Within binary-encounter-Bethe (BEB) theory on G0W0 levels//ωB97X-D3(BJ), gaseous WOCl2 (name: dichlorooxotungsten) (remark: not checked against measurements; a ground state's spin is unsure) is found to have a Maxwell-averaged electron ionisation rate coefficient ⟨σv⟩ at T$_{e}$ = 2 eV of 2.9e-16 m³/s, a Maxwell-averaged electron ionisation rate coefficient ⟨σv⟩ at T$_{e}$ = 3 eV of 2.5e-15 m³/s, a Maxwell-averaged electron ionisation rate coefficient ⟨σv⟩ at T$_{e}$ = 5 eV of 1.7e-14 m³/s and a Maxwell-averaged electron ionisation rate coefficient ⟨σv⟩ at T$_{e}$ = 10 eV of 9e-14 m³/s. gaseous c-C4H8 (name: cyclobutane) was studied in binary-encounter-Bethe (BEB) theory on G0W0 levels//ωB97X-D3(BJ) (remark: not checked against measurements), where its Maxwell-averaged electron ionisation rate coefficient ⟨σv⟩ at T$_{e}$ = 2 eV equals 1.8e-16 m³/s, its Maxwell-averaged electron ionisation rate coefficient ⟨σv⟩ at T$_{e}$ = 3 eV equals 1.8e-15 m³/s, its Maxwell-averaged electron ionisation rate coefficient ⟨σv⟩ at T$_{e}$ = 5 eV equals 1.3e-14 m³/s and its Maxwell-averaged electron ionisation rate coefficient ⟨σv⟩ at T$_{e}$ = 10 eV equals 7.5e-14 m³/s. gaseous Se(NHMe)2 (name: bis(methylamido)selenium) was studied in binary-encounter-Bethe (BEB) theory on G0W0 levels//ωB97X-D3(BJ) (remark: not checked against measurements), where its Maxwell-averaged electron ionisation rate coefficient ⟨σv⟩ at T$_{e}$ = 2 eV equals 6.8e-16 m³/s, its Maxwell-averaged electron ionisation rate coefficient ⟨σv⟩ at T$_{e}$ = 3 eV equals 4.5e-15 m³/s, its Maxwell-averaged electron ionisation rate coefficient ⟨σv⟩ at T$_{e}$ = 5 eV equals 2.5e-14 m³/s and its Maxwell-averaged electron ionisation rate coefficient ⟨σv⟩ at T$_{e}$ = 10 eV equals 1.2e-13 m³/s. gaseous Mg(tBu)Cl (name: (tert-butyl)chloromagnesium) was studied in binary-encounter-Bethe (BEB) theory on G0W0 levels//ωB97X-D3(BJ) (remark: not checked against measurements), where its Maxwell-averaged electron ionisation rate coefficient ⟨σv⟩ at T$_{e}$ = 2 eV equals 5.9e-16 m³/s, its Maxwell-averaged electron ionisation rate coefficient ⟨σv⟩ at T$_{e}$ = 3 eV equals 4.5e-15 m³/s, its Maxwell-averaged electron ionisation rate coefficient ⟨σv⟩ at T$_{e}$ = 5 eV equals 2.8e-14 m³/s and its Maxwell-averaged electron ionisation rate coefficient ⟨σv⟩ at T$_{e}$ = 10 eV equals 1.4e-13 m³/s. Within binary-encounter-Bethe (BEB) theory on G0W0 levels//ωB97X-D3(BJ), gaseous ZnH(NH2) (name: amidohydridozinc) (remark: not checked against measurements) is found to have a Maxwell-averaged electron ionisation rate coefficient ⟨σv⟩ at T$_{e}$ = 2 eV of 2.1e-16 m³/s, a Maxwell-averaged electron ionisation rate coefficient ⟨σv⟩ at T$_{e}$ = 3 eV of 1.5e-15 m³/s, a Maxwell-averaged electron ionisation rate coefficient ⟨σv⟩ at T$_{e}$ = 5 eV of 9e-15 m³/s and a Maxwell-averaged electron ionisation rate coefficient ⟨σv⟩ at T$_{e}$ = 10 eV of 4.4e-14 m³/s. gaseous CF3CHO (name: trifluoroacetaldehyde) was studied in binary-encounter-Bethe (BEB) theory on G0W0 levels//ωB97X-D3(BJ) (remark: not checked against measurements), where its Maxwell-averaged electron ionisation rate coefficient ⟨σv⟩ at T$_{e}$ = 2 eV equals 3.4e-17 m³/s, its Maxwell-averaged electron ionisation rate coefficient ⟨σv⟩ at T$_{e}$ = 3 eV equals 4.3e-16 m³/s, its Maxwell-averaged electron ionisation rate coefficient ⟨σv⟩ at T$_{e}$ = 5 eV equals 4.4e-15 m³/s and its Maxwell-averaged electron ionisation rate coefficient ⟨σv⟩ at T$_{e}$ = 10 eV equals 3.4e-14 m³/s. gaseous Fe(CO)4(NMe3) (name: tetracarbonyl(trimethylamine)iron) was studied in binary-encounter-Bethe (BEB) theory on G0W0 levels//ωB97X-D3(BJ) (remark: not checked against measurements), where its Maxwell-averaged electron ionisation rate coefficient ⟨σv⟩ at T$_{e}$ = 2 eV equals 8.8e-16 m³/s, its Maxwell-averaged electron ionisation rate coefficient ⟨σv⟩ at T$_{e}$ = 3 eV equals 5.3e-15 m³/s, its Maxwell-averaged electron ionisation rate coefficient ⟨σv⟩ at T$_{e}$ = 5 eV equals 3.1e-14 m³/s and its Maxwell-averaged electron ionisation rate coefficient ⟨σv⟩ at T$_{e}$ = 10 eV equals 1.7e-13 m³/s. gaseous GeF3Cl (name: chlorotrifluorogermane) was studied in binary-encounter-Bethe (BEB) theory on G0W0 levels//ωB97X-D3(BJ) (remark: not checked against measurements), where its Maxwell-averaged electron ionisation rate coefficient ⟨σv⟩ at T$_{e}$ = 2 eV equals 3.6e-17 m³/s, its Maxwell-averaged electron ionisation rate coefficient ⟨σv⟩ at T$_{e}$ = 3 eV equals 5.5e-16 m³/s, its Maxwell-averaged electron ionisation rate coefficient ⟨σv⟩ at T$_{e}$ = 5 eV equals 5.7e-15 m³/s and its Maxwell-averaged electron ionisation rate coefficient ⟨σv⟩ at T$_{e}$ = 10 eV equals 4.2e-14 m³/s. gaseous GeOF (name: fluorooxogermanium) was studied in binary-encounter-Bethe (BEB) theory on G0W0 levels//ωB97X-D3(BJ) (remark: not checked against measurements), where its Maxwell-averaged electron ionisation rate coefficient ⟨σv⟩ at T$_{e}$ = 2 eV equals 7e-17 m³/s, its Maxwell-averaged electron ionisation rate coefficient ⟨σv⟩ at T$_{e}$ = 3 eV equals 7.4e-16 m³/s, its Maxwell-averaged electron ionisation rate coefficient ⟨σv⟩ at T$_{e}$ = 5 eV equals 5.8e-15 m³/s and its Maxwell-averaged electron ionisation rate coefficient ⟨σv⟩ at T$_{e}$ = 10 eV equals 3.4e-14 m³/s. gaseous IrCp(CO)(PH3) (name: carbonyl(cyclopentadienyl)(phosphine)iridium) was studied in binary-encounter-Bethe (BEB) theory on G0W0 levels//ωB97X-D3(BJ) (remark: not checked against measurements), where its Maxwell-averaged electron ionisation rate coefficient ⟨σv⟩ at T$_{e}$ = 2 eV equals 2e-15 m³/s, its Maxwell-averaged electron ionisation rate coefficient ⟨σv⟩ at T$_{e}$ = 3 eV equals 1.1e-14 m³/s, its Maxwell-averaged electron ionisation rate coefficient ⟨σv⟩ at T$_{e}$ = 5 eV equals 5.2e-14 m³/s and its Maxwell-averaged electron ionisation rate coefficient ⟨σv⟩ at T$_{e}$ = 10 eV equals 2.2e-13 m³/s. Within binary-encounter-Bethe (BEB) theory on G0W0 levels//ωB97X-D3(BJ), gaseous SnOBr2 (name: dibromooxotin) (remark: not checked against measurements) is found to have a Maxwell-averaged electron ionisation rate coefficient ⟨σv⟩ at T$_{e}$ = 2 eV of 3.4e-16 m³/s, a Maxwell-averaged electron ionisation rate coefficient ⟨σv⟩ at T$_{e}$ = 3 eV of 3.1e-15 m³/s, a Maxwell-averaged electron ionisation rate coefficient ⟨σv⟩ at T$_{e}$ = 5 eV of 2e-14 m³/s and a Maxwell-averaged electron ionisation rate coefficient ⟨σv⟩ at T$_{e}$ = 10 eV of 1e-13 m³/s. gaseous Sn(MeCp)2 (name: bis(methylcyclopentadienyl)tin) was studied in binary-encounter-Bethe (BEB) theory on G0W0 levels//ωB97X-D3(BJ) (remark: not checked against measurements), where its Maxwell-averaged electron ionisation rate coefficient ⟨σv⟩ at T$_{e}$ = 2 eV equals 2.1e-15 m³/s, its Maxwell-averaged electron ionisation rate coefficient ⟨σv⟩ at T$_{e}$ = 3 eV equals 1.3e-14 m³/s, its Maxwell-averaged electron ionisation rate coefficient ⟨σv⟩ at T$_{e}$ = 5 eV equals 6.4e-14 m³/s and its Maxwell-averaged electron ionisation rate coefficient ⟨σv⟩ at T$_{e}$ = 10 eV equals 2.9e-13 m³/s. gaseous InH(OH2) (name: aquahydridoindium) was studied in binary-encounter-Bethe (BEB) theory on G0W0 levels//ωB97X-D3(BJ) (remark: not checked against measurements), where its Maxwell-averaged electron ionisation rate coefficient ⟨σv⟩ at T$_{e}$ = 2 eV equals 8.6e-16 m³/s, its Maxwell-averaged electron ionisation rate coefficient ⟨σv⟩ at T$_{e}$ = 3 eV equals 4.3e-15 m³/s, its Maxwell-averaged electron ionisation rate coefficient ⟨σv⟩ at T$_{e}$ = 5 eV equals 1.8e-14 m³/s and its Maxwell-averaged electron ionisation rate coefficient ⟨σv⟩ at T$_{e}$ = 10 eV equals 7e-14 m³/s. gaseous TeO3 (name: tellurium trioxide) was studied in binary-encounter-Bethe (BEB) theory on Hartree-Fock orbitals with an ωB97M-V threshold (remark: not checked against measurements), where its Maxwell-averaged electron ionisation rate coefficient ⟨σv⟩ at T$_{e}$ = 2 eV equals 4.1e-17 m³/s and its Maxwell-averaged electron ionisation rate coefficient ⟨σv⟩ at T$_{e}$ = 3 eV equals 5.6e-16 m³/s. Within binary-encounter-Bethe (BEB) theory on G0W0 levels//ωB97X-D3(BJ), gaseous Li(allyl) (name: (allyl)lithium) (remark: not checked against measurements) is found to have a Maxwell-averaged electron ionisation rate coefficient ⟨σv⟩ at T$_{e}$ = 2 eV of 1.2e-15 m³/s, a Maxwell-averaged electron ionisation rate coefficient ⟨σv⟩ at T$_{e}$ = 3 eV of 5.8e-15 m³/s, a Maxwell-averaged electron ionisation rate coefficient ⟨σv⟩ at T$_{e}$ = 5 eV of 2.5e-14 m³/s and a Maxwell-averaged electron ionisation rate coefficient ⟨σv⟩ at T$_{e}$ = 10 eV of 9.8e-14 m³/s. gaseous BF(NH2)2 (name: diaminofluoroborane) was studied in binary-encounter-Bethe (BEB) theory on G0W0 levels//ωB97X-D3(BJ) (remark: not checked against measurements), where its Maxwell-averaged electron ionisation rate coefficient ⟨σv⟩ at T$_{e}$ = 2 eV equals 1.4e-16 m³/s, its Maxwell-averaged electron ionisation rate coefficient ⟨σv⟩ at T$_{e}$ = 3 eV equals 1.2e-15 m³/s, its Maxwell-averaged electron ionisation rate coefficient ⟨σv⟩ at T$_{e}$ = 5 eV equals 8.4e-15 m³/s and its Maxwell-averaged electron ionisation rate coefficient ⟨σv⟩ at T$_{e}$ = 10 eV equals 4.8e-14 m³/s. Within binary-encounter-Bethe (BEB) theory on G0W0 levels//ωB97X-D3(BJ), gaseous Se(NEtMe)2 (name: bis(ethylmethylamido)selenium) (remark: not checked against measurements) is found to have a Maxwell-averaged electron ionisation rate coefficient ⟨σv⟩ at T$_{e}$ = 2 eV of 1.1e-15 m³/s, a Maxwell-averaged electron ionisation rate coefficient ⟨σv⟩ at T$_{e}$ = 3 eV of 7.3e-15 m³/s, a Maxwell-averaged electron ionisation rate coefficient ⟨σv⟩ at T$_{e}$ = 5 eV of 4.2e-14 m³/s and a Maxwell-averaged electron ionisation rate coefficient ⟨σv⟩ at T$_{e}$ = 10 eV of 2e-13 m³/s. gaseous CF2ClCF2Cl (name: 1,2-dichlorotetrafluoroethane) was studied in binary-encounter-Bethe (BEB) theory on G0W0 levels//ωB97X-D3(BJ) (remark: not checked against measurements), where its Maxwell-averaged electron ionisation rate coefficient ⟨σv⟩ at T$_{e}$ = 2 eV equals 8.6e-17 m³/s, its Maxwell-averaged electron ionisation rate coefficient ⟨σv⟩ at T$_{e}$ = 3 eV equals 1.1e-15 m³/s, its Maxwell-averaged electron ionisation rate coefficient ⟨σv⟩ at T$_{e}$ = 5 eV equals 1e-14 m³/s and its Maxwell-averaged electron ionisation rate coefficient ⟨σv⟩ at T$_{e}$ = 10 eV equals 6.8e-14 m³/s. gaseous VCl3(OSiMe3) (name: trichloro(trimethylsiloxo)vanadium) was studied in binary-encounter-Bethe (BEB) theory on G0W0 levels//ωB97X-D3(BJ) (remark: not checked against measurements), where its Maxwell-averaged electron ionisation rate coefficient ⟨σv⟩ at T$_{e}$ = 2 eV equals 4.6e-16 m³/s, its Maxwell-averaged electron ionisation rate coefficient ⟨σv⟩ at T$_{e}$ = 3 eV equals 4.6e-15 m³/s, its Maxwell-averaged electron ionisation rate coefficient ⟨σv⟩ at T$_{e}$ = 5 eV equals 3.4e-14 m³/s and its Maxwell-averaged electron ionisation rate coefficient ⟨σv⟩ at T$_{e}$ = 10 eV equals 1.9e-13 m³/s. Within binary-encounter-Bethe (BEB) theory on G0W0 levels//ωB97X-D3(BJ), gaseous TeOF2 (name: difluorooxotellurium) (remark: not checked against measurements) is found to have a Maxwell-averaged electron ionisation rate coefficient ⟨σv⟩ at T$_{e}$ = 2 eV of 7e-17 m³/s, a Maxwell-averaged electron ionisation rate coefficient ⟨σv⟩ at T$_{e}$ = 3 eV of 7.8e-16 m³/s, a Maxwell-averaged electron ionisation rate coefficient ⟨σv⟩ at T$_{e}$ = 5 eV of 6.5e-15 m³/s and a Maxwell-averaged electron ionisation rate coefficient ⟨σv⟩ at T$_{e}$ = 10 eV of 4.1e-14 m³/s. gaseous CoCp(py) (name: (cyclopentadienyl)(pyridine)cobalt) was studied in binary-encounter-Bethe (BEB) theory on G0W0 levels//ωB97X-D3(BJ) (remark: not checked against measurements), where its Maxwell-averaged electron ionisation rate coefficient ⟨σv⟩ at T$_{e}$ = 2 eV equals 2.7e-15 m³/s, its Maxwell-averaged electron ionisation rate coefficient ⟨σv⟩ at T$_{e}$ = 3 eV equals 1.3e-14 m³/s, its Maxwell-averaged electron ionisation rate coefficient ⟨σv⟩ at T$_{e}$ = 5 eV equals 5.7e-14 m³/s and its Maxwell-averaged electron ionisation rate coefficient ⟨σv⟩ at T$_{e}$ = 10 eV equals 2.4e-13 m³/s. gaseous SH (name: sulfanyl radical) was studied in binary-encounter-Bethe (BEB) theory on G0W0 levels//ωB97X-D3(BJ) (remark: not checked against measurements), where its Maxwell-averaged electron ionisation rate coefficient ⟨σv⟩ at T$_{e}$ = 2 eV equals 1.3e-16 m³/s, its Maxwell-averaged electron ionisation rate coefficient ⟨σv⟩ at T$_{e}$ = 3 eV equals 1.1e-15 m³/s, its Maxwell-averaged electron ionisation rate coefficient ⟨σv⟩ at T$_{e}$ = 5 eV equals 6.9e-15 m³/s and its Maxwell-averaged electron ionisation rate coefficient ⟨σv⟩ at T$_{e}$ = 10 eV equals 3.4e-14 m³/s. Within binary-encounter-Bethe (BEB) theory on G0W0 levels//ωB97X-D3(BJ), gaseous Te(OH) (name: hydroxotellurium) (remark: not checked against measurements) is found to have a Maxwell-averaged electron ionisation rate coefficient ⟨σv⟩ at T$_{e}$ = 2 eV of 5.8e-16 m³/s, a Maxwell-averaged electron ionisation rate coefficient ⟨σv⟩ at T$_{e}$ = 3 eV of 3.4e-15 m³/s, a Maxwell-averaged electron ionisation rate coefficient ⟨σv⟩ at T$_{e}$ = 5 eV of 1.6e-14 m³/s and a Maxwell-averaged electron ionisation rate coefficient ⟨σv⟩ at T$_{e}$ = 10 eV of 6.6e-14 m³/s. gaseous SnH(OMe) (name: hydrido(methoxo)tin) was studied in binary-encounter-Bethe (BEB) theory on G0W0 levels//ωB97X-D3(BJ) (remark: not checked against measurements), where its Maxwell-averaged electron ionisation rate coefficient ⟨σv⟩ at T$_{e}$ = 2 eV equals 4.6e-16 m³/s, its Maxwell-averaged electron ionisation rate coefficient ⟨σv⟩ at T$_{e}$ = 3 eV equals 3.1e-15 m³/s, its Maxwell-averaged electron ionisation rate coefficient ⟨σv⟩ at T$_{e}$ = 5 eV equals 1.7e-14 m³/s and its Maxwell-averaged electron ionisation rate coefficient ⟨σv⟩ at T$_{e}$ = 10 eV equals 7.9e-14 m³/s. Within binary-encounter-Bethe (BEB) theory on G0W0 levels//ωB97X-D3(BJ), gaseous MnBr(CO)5 (name: bromopentacarbonylmanganese) (remark: not checked against measurements) is found to have a Maxwell-averaged electron ionisation rate coefficient ⟨σv⟩ at T$_{e}$ = 2 eV of 6.6e-16 m³/s, a Maxwell-averaged electron ionisation rate coefficient ⟨σv⟩ at T$_{e}$ = 3 eV of 4.5e-15 m³/s, a Maxwell-averaged electron ionisation rate coefficient ⟨σv⟩ at T$_{e}$ = 5 eV of 2.7e-14 m³/s and a Maxwell-averaged electron ionisation rate coefficient ⟨σv⟩ at T$_{e}$ = 10 eV of 1.4e-13 m³/s. Within binary-encounter-Bethe (BEB) theory on G0W0 levels//ωB97X-D3(BJ), gaseous S(NH2)2 (name: diamidosulfur) (remark: not checked against measurements) is found to have a Maxwell-averaged electron ionisation rate coefficient ⟨σv⟩ at T$_{e}$ = 2 eV of 4e-16 m³/s, a Maxwell-averaged electron ionisation rate coefficient ⟨σv⟩ at T$_{e}$ = 3 eV of 2.8e-15 m³/s, a Maxwell-averaged electron ionisation rate coefficient ⟨σv⟩ at T$_{e}$ = 5 eV of 1.6e-14 m³/s and a Maxwell-averaged electron ionisation rate coefficient ⟨σv⟩ at T$_{e}$ = 10 eV of 7.2e-14 m³/s. Within binary-encounter-Bethe (BEB) theory on G0W0 levels//ωB97X-D3(BJ), gaseous V(OH) (name: hydroxovanadium) (remark: not checked against measurements) is found to have a Maxwell-averaged electron ionisation rate coefficient ⟨σv⟩ at T$_{e}$ = 2 eV of 8.5e-16 m³/s, a Maxwell-averaged electron ionisation rate coefficient ⟨σv⟩ at T$_{e}$ = 3 eV of 4.1e-15 m³/s, a Maxwell-averaged electron ionisation rate coefficient ⟨σv⟩ at T$_{e}$ = 5 eV of 1.7e-14 m³/s and a Maxwell-averaged electron ionisation rate coefficient ⟨σv⟩ at T$_{e}$ = 10 eV of 6.4e-14 m³/s. gaseous BMeBr (name: bromo(methyl)boron) was studied in binary-encounter-Bethe (BEB) theory on G0W0 levels//ωB97X-D3(BJ) (remark: not checked against measurements), where its Maxwell-averaged electron ionisation rate coefficient ⟨σv⟩ at T$_{e}$ = 2 eV equals 3.7e-16 m³/s, its Maxwell-averaged electron ionisation rate coefficient ⟨σv⟩ at T$_{e}$ = 3 eV equals 2.6e-15 m³/s, its Maxwell-averaged electron ionisation rate coefficient ⟨σv⟩ at T$_{e}$ = 5 eV equals 1.5e-14 m³/s and its Maxwell-averaged electron ionisation rate coefficient ⟨σv⟩ at T$_{e}$ = 10 eV equals 7.3e-14 m³/s. gaseous Ru(cod)(CO)2 (name: dicarbonyl(1,5-cyclooctadiene)ruthenium) was studied in binary-encounter-Bethe (BEB) theory on G0W0 levels//ωB97X-D3(BJ) (remark: not checked against measurements), where its Maxwell-averaged electron ionisation rate coefficient ⟨σv⟩ at T$_{e}$ = 2 eV equals 1.8e-15 m³/s, its Maxwell-averaged electron ionisation rate coefficient ⟨σv⟩ at T$_{e}$ = 3 eV equals 1.1e-14 m³/s, its Maxwell-averaged electron ionisation rate coefficient ⟨σv⟩ at T$_{e}$ = 5 eV equals 5.6e-14 m³/s and its Maxwell-averaged electron ionisation rate coefficient ⟨σv⟩ at T$_{e}$ = 10 eV equals 2.6e-13 m³/s. gaseous SiHCl2I (name: dichloroiodosilane) was studied in binary-encounter-Bethe (BEB) theory on G0W0 levels//ωB97X-D3(BJ) (remark: not checked against measurements), where its Maxwell-averaged electron ionisation rate coefficient ⟨σv⟩ at T$_{e}$ = 2 eV equals 4.1e-16 m³/s, its Maxwell-averaged electron ionisation rate coefficient ⟨σv⟩ at T$_{e}$ = 3 eV equals 3.5e-15 m³/s, its Maxwell-averaged electron ionisation rate coefficient ⟨σv⟩ at T$_{e}$ = 5 eV equals 2.3e-14 m³/s and its Maxwell-averaged electron ionisation rate coefficient ⟨σv⟩ at T$_{e}$ = 10 eV equals 1.2e-13 m³/s. gaseous InCp3 (name: tris(cyclopentadienyl)indium) was studied in binary-encounter-Bethe (BEB) theory on Hartree-Fock orbitals with an ωB97M-V threshold (remark: not checked against measurements), where its Maxwell-averaged electron ionisation rate coefficient ⟨σv⟩ at T$_{e}$ = 2 eV equals 2e-15 m³/s, its Maxwell-averaged electron ionisation rate coefficient ⟨σv⟩ at T$_{e}$ = 3 eV equals 1.2e-14 m³/s, its Maxwell-averaged electron ionisation rate coefficient ⟨σv⟩ at T$_{e}$ = 5 eV equals 6.1e-14 m³/s and its Maxwell-averaged electron ionisation rate coefficient ⟨σv⟩ at T$_{e}$ = 10 eV equals 2.7e-13 m³/s. gaseous SnH3Et (name: ethyltrihydridotin) was studied in binary-encounter-Bethe (BEB) theory on G0W0 levels//ωB97X-D3(BJ) (remark: not checked against measurements), where its Maxwell-averaged electron ionisation rate coefficient ⟨σv⟩ at T$_{e}$ = 2 eV equals 2.8e-16 m³/s, its Maxwell-averaged electron ionisation rate coefficient ⟨σv⟩ at T$_{e}$ = 3 eV equals 2.5e-15 m³/s, its Maxwell-averaged electron ionisation rate coefficient ⟨σv⟩ at T$_{e}$ = 5 eV equals 1.7e-14 m³/s and its Maxwell-averaged electron ionisation rate coefficient ⟨σv⟩ at T$_{e}$ = 10 eV equals 8.7e-14 m³/s.